Calculations on Cu at an interstitial site (Cu<sub>i</sub>) in rhombohedral YOF (R-3m) with r2SCAN with HSE06 band edges (remark: a lower state may be missing; less sure for a partly filled d or f shell; an unsure finite-size correction; the carriers may be the host's own; a charge may not be stable; the host's gap may be too narrow) yield a trap level E<sub>t</sub> − E<sub>v</sub> (+3/+2) of 0.58 eV and a trap depth E<sub>c</sub> − E<sub>t</sub> (+3/+2) of 6.06 eV.
Experimentally, GaN (P63mc) has a defect level above the valence band of 0.6 eV (for As, donor-like state, approximate value). Calculations on As at the N position (AsN) in GaN (total spin moment of 1 μB in the +1 charge state and 0 μB in the 0 charge state) with HSE yield a trap level E<sub>t</sub> − E<sub>v</sub> (+1/0) of 0.41 eV and a trap depth E<sub>c</sub> − E<sub>t</sub> (+1/0) of 2.80 eV.
With DD-RSH-CAM, we obtain for H at an interstitial site (H<sub>i</sub>) in FeSi-type RuSi (P2<sub>1</sub>3) (remark: an unsure finite-size correction; spin-orbit coupling matters here, and is left out; a less sure level; may be too deep; this method missed its lab check) a trap level E<sub>t</sub> − E<sub>v</sub> (+1/0) of 0.32 eV and a trap depth E<sub>c</sub> − E<sub>t</sub> (+1/0) of 0.15 eV.
Calculations on antimony atom replacing sulfur in a free-standing 1T-SnS<sub>2</sub> monolayer with HSE (remark: such values missed their lab check) yield a trap level E<sub>t</sub> − E<sub>v</sub> (0/−1) of 1.54 eV, a trap depth E<sub>c</sub> − E<sub>t</sub> (0/−1) of 0.98 eV and a vacuum-aligned ε(0/-1) of -5.90 eV.
With rev-vdW-DF2, we obtain for Pd_Mo point defect in suspended monolayer 2H-MoSe<sub>2</sub> (remark: such values missed their lab check) a trap level E<sub>t</sub> − E<sub>v</sub> (−1/−2) of 1.90 eV, a trap depth E<sub>c</sub> − E<sub>t</sub> (−1/−2) of -0.41 eV and a vacuum-aligned ε(-1/-2) of -3.63 eV.
With r2SCAN+rVV10 with HSE06 band edges + a hydrogenic model with r2SCAN's band mass, we obtain for Br at the Se position (BrSe) in rhombohedral InSe (at the 3a Wyckoff position with 3 In nearest neighbours, average distance 2.65 Å) (remark: this method missed its lab check) a trap level E<sub>t</sub> − E<sub>v</sub> (+1/0) of 1.14 eV and a trap depth E<sub>c</sub> − E<sub>t</sub> (+1/0) of 0.02 eV.
When SiC (4H, P63mc) is measured, the defect level above the valence band is 290 meV (for Ga, acceptor, Hall effect). Calculations on Ga on Si's site in 4H-SiC (P63mc) (in its lowest form at each charge) with r²SCAN (remark: not checked against measurements) yield a trap level E<sub>t</sub> − E<sub>v</sub> (0/−1) of 0.21 eV, a pressure coefficient of the (0/-1) charge transition level with respect to the valence band edge of 1 meV/GPa and a linear pressure coefficient of E<sub>CBM</sub> − ε(0/-1) of 1 meV/GPa.
With rev-vdW-DF2, we obtain for a vacancy of S beside a vacancy of S in the same plane in free-standing monolayer WSSe (Janus 2H) (remark: such values missed their lab check) a trap level E<sub>t</sub> − E<sub>v</sub> (0/−1) of 1.58 eV, a trap depth E<sub>c</sub> − E<sub>t</sub> (0/−1) of 0.16 eV and a vacuum-aligned ε(0/-1) of -4.06 eV.